Task: estimate the r²SCAN shifted to the HSE06 gap with spin–orbit coupling result for Bi2InNbO7 [Imma].
Answer: n(0) 2.50, ion-clamped dielectric constant 6.27, RI at 589 nm 2.67, long-wavelength refractive-index anisotropy 0.063, refractive-index anisotropy at 589 nm 0.096 and photon energy hν at the 1 per micron onset of direct absorption 3.02 eV